Simulation summary

According to r2SCAN meta-GGA, hexagonal close-packed zirconium has a bulk modulus of 95 GPa. Experimentally, it has a bulk modulus of 94.9 GPa (298 K). According to DFT-LDA, TiAu2 (I4/mmm, No. 139) (remark: in its own antiferromagnetic order) has a net magnetic moment of 0.00 μB/atom.